Computed values

| Compound | Symmetry | System | Method | Remark | Result |
|---|---|---|---|---|---|
| NiCu4Ag4 | I4/mmm | - | PET-OMat-S (machine-learned potential) | - | compression modulus 117 GPa |
| CdSnAsP | P1 | - | HSE06 | doubtful: it includes the strain energy of another functional's geometry | formation energy per atom -0.15 eV per atom |
| GaAlPAs | P3m1 | -1.5% biaxial strain in the (0001) plane | PBEsol | - | out-of-plane strain normal to (0001) 0.716 % |
| Be2SnPbP4 | I-4 | - | r2SCAN | - | volumetric mass density 4.767 g/cm³; ⟨d_NN⟩ 2.286 Å; cell parameter a 5.450 Å; c lattice constant 10.97 Å; average nearest-neighbor distance at the 2-coordinate P site 2.198 Å |
| SrCaP4 | C2 | at 1 GPa | PBEsol | - | volume per atom 20.8 Å³/atom |
| KNaPo | P4/nmm | - | PBEsol | - | extinction coefficient at 193 nm 1.563 |
| Mg3Hg2Se5 | I-4m2 | +1.5% biaxial strain in the (001) plane | MACE-MPA-0 (machine-learned potential) | - | total energy per atom referenced to zero strain 1.558 meV atom⁻¹; half-trace of the in-plane stress tensor (compression negative) 0.576 GPa |
| CaSnCl6 | R-3 | with the lattice vectors of CaTiCl6 | HSE06 | - | compression modulus 24 GPa |
| VRu8 | I4/mmm | - | r2SCAN+D3(BJ) | - | density of states within about 0.2 eV of the Fermi energy 1.118 states/eV per atom |
| HfTiVTe6 | P3m1 | -0.8% (0001) biaxial strain | r2SCAN+D3(BJ) | - | out-of-plane strain normal to (0001) 0.658 % |
| YMgAl4 | F-43m | - | mBEEF | - | density of states within about 0.2 eV of the Fermi energy 0.626 states/eV per atom |
| SrPtBr6 | R-3m | - | optB88-vdW | doubtful | effective mass of electrons 0.26 m_0 |